Calculated properties

Q: What does RPBE give for rhodium (space group Fm-3m) (hydrostatic pressure fixed at 4 GPa)?
A: The lattice constant a is 3.833 Å.
When Rh (fcc, Fm-3m) at ambient pressure is measured, a = 3.79 Å (298 K).

Task: estimate the G₀W₀@r²SCAN + r²SCAN relaxation energies result for a carbon-for-germanium substitution in tetragonal germanium dioxide (remark: a charge may not be stable; an unsure finite-size correction; the host's gap may be too narrow; the carriers probably lie mostly on the host's atoms; not converged with the cell's size; not checked against measurements).
Answer: transition level above valence band (+4/+3) 0.60 eV

Q: What does DFT-r2SCAN give for ruthenium (space group P6_3/mmc) (uniaxial tension along [0001] superimposed on a constant hydrostatic tensile stress of 2 GPa, other stress components relaxed, stress and strain relative to the hydrostatic state) (remark: past the first instability in r2SCAN)?
A: The stiffness of the softest long-wavelength acoustic wave (at 7.5% tensile strain) is 119.7 GPa, the stiffness of the softest long-wavelength acoustic wave (at 10% tensile strain) is 96.7 GPa and the stiffness of the softest long-wavelength acoustic wave (at 15% tensile strain) is 36.6 GPa.

Task: estimate the ωB97M-V//r²SCAN+rVV10 result for the etch step (*O)3Si(CH3) + HF(g) + H2O(g) → (*O)3SiF + CH4(g) + H2O(g) (HF replacing CH3, with H2O as the proton's relay) on amorphous SiO2 with 4.1 Si-CH3 per nm² (one Si at the site coordinated before the step to O at 1.62, 1.64 and 1.67 Å and C at 1.85 Å, 1.45 nm² simulation cell) (remark: r2SCAN+rVV10 missed its lab check on barriers; a lower path may exist; may include the release of crowding strain; one patch of a glass that a learned potential made; one site of one small amorphous model).
Answer: activation barrier (from the adsorbed state) 2.41 eV, transition-state energy (relative to the separated reactants) 1.47 eV and reverse barrier (from the adsorbed products) 3.48 eV

Task: estimate the LAK on r²SCAN geometries result for an H atom (of a hydroxyl; nearest O at 1.001 and 1.71 Å; its O has Zn at 2.00 Å (which has 5 O), Zn at 2.05 Å (4 O), In at 2.21 Å (5 O)) at interstitial H (charge +1; as a hydroxyl; nearest metals Zn at 2.4 Å, Zn at 2.4 Å, In at 2.5 Å, Ga at 2.6 Å and Ga at 2.9 Å) in amorphous phase of InGaZnO4 (3 K/ps quench) (remark: such values missed their lab check, which had only other elements; a learned potential made the glass; includes a lasting rearrangement of the glass).
Answer: quadrupole coupling C_Q of ²H 0.187 MHz and field-gradient asymmetry η 0.08

Q: What does ωB97M-V/SMD//B3LYP-D4 with no outer waters give for aqueous [VOCl2(OH)(H2O)2] (distorted octahedral, singlet)?
A: The intrinsic atomic orbital charge on V is 1.31 e, the mean intrinsic atomic orbital charge per Cl ligand is -0.49 e, the intrinsic atomic orbital charge on the oxo ligand is -0.35 e, the mean intrinsic atomic orbital charge per water ligand is 0.13 e, the intrinsic atomic orbital charge on the hydroxide ligand is -0.23 e and the intrinsic atomic orbital charge on the most positive H is 0.435 e.

Q: What does rev-vdW-DF2 give for adsorbed CH2C(CH)N on Ni–Si-terminated NiSi(010) (lattice constants ordered b < a < c)?
A: The shortest bond from adsorbate C to surface Si is 1.86 Å, the shortest bond from adsorbate C to surface Ni is 2.10 Å, the shortest bond from adsorbate N to surface Si is 1.80 Å, the longest C-H bond length within the adsorbate is 1.10 Å, the longest C-C bond length within the adsorbate is 1.48 Å and the C-N bond length within the adsorbate is 1.42 Å.

Q: What does harmonic transition-state theory on RPBE//rev-vdW-DF2 give for H transfer from HCOOH* to hfac* to form Hhfac* and HCOO* on the Cu(111) surface (Hhfac: hexafluoroacetylacetone (enol), hfac: hexafluoroacetylacetonate)?
A: The log10 of the forward rate constant in s⁻¹ (200 °C, per site at unit coverages) is 1.8, the log10 of the forward rate constant in s⁻¹ (300 °C, per site at unit coverages) is 3.4, the log10 of the forward rate constant in s⁻¹ (400 °C, per site at unit coverages) is 4.5 and the log10 of the backward rate constant in s⁻¹ (300 °C, per site at unit coverages) is -0.4.

Q: What does HSE06-D3(BJ)//r²SCAN+rVV10 give for the reaction [C2H5O]* + MoCl5 → Cl* + [C2H5O]MoCl4 at a full inhibitor layer of ethanol (bound by EtOH + OH* → C2H5O* + H2O; 5.9 per nm²) on a-HfO2 with an OH site density of 6.7 sites/nm² (1.19 nm² supercell) (remark: not checked against measurements; an unconfirmed saddle; one patch of a glass that a learned potential made)?
A: The transition-state energy (relative to the separated reactants) is 0.32 eV.

Q: What does RPBE at r²SCAN's lattice give for a complex of a carbon-for-silicon substitution and a hydrogen interstitial defect in β-silicon nitride (q = -3, point group C1) (remark: further local modes may be missing)?
A: The bond length C-H (at the defect) is 1.076 Å.

Task: estimate the r²SCAN+rVV10 result for an unsupported 5-cation-layer (111) slab cleaved from ferroelectric o-ZrO2 (Pca21) (polar axis c, with 1 × (O²⁻ added on the positive face and O²⁻ taken off on the negative face) per 46 Å² cell) (remark: not checked against measurements).
Answer: change from the bulk in the spacing between cation layers 1 and 2 (counted from the polarization's positive face) -0.8 %, change from the bulk in the spacing between cation layers 2 and 3 (counted from the polarization's positive face) -2.0 %, change from the bulk in the spacing between cation layers 3 and 4 (counted from the polarization's positive face) -1.2 % and change from the bulk in the spacing between cation layers 4 and 5 (counted from the polarization's positive face) -0.6 %

Q: What does DFT-r2SCAN give for an In atom (bonded to 5 O; 3.65 Å from the defect) at an O vacancy holding one H (charge -1; as H on metal; the missing O was bonded to 1 In, 1 Ga and 2 Zn; nearest metals Ga at 1.5 Å, In at 1.9 Å, Zn at 2.2 Å, In at 3.0 Å and In at 3.6 Å) in a-InGaZnO (In:Ga:Zn = 2:1:2) (remark: not checked against measurements; a learned potential made the glass; metals trap two of the electrons, and in HSE06 such forms are almost never as stable as charge +1; without the cell's charged background, about 0.2 eV higher per unit of positive charge; with the core hole its sign may differ)?
A: The initial-state In 1s binding-energy shift (relative to its element's mean in the defect-free film) is 0.27 eV and the initial-state In 1s binding-energy shift (relative to the same atom without the defect) is 0.07 eV.